Calculated properties

DD-r2SCANH with spin-orbit coupling run on rubidium tetrafluoroaurate in P4/mbm, tetragonal finished: calculated bandgap energy = 8.0 eV
HSE06 run on magnesium orthotellurate in R-3, rhombohedral finished: calculated bandgap energy = 5.2 eV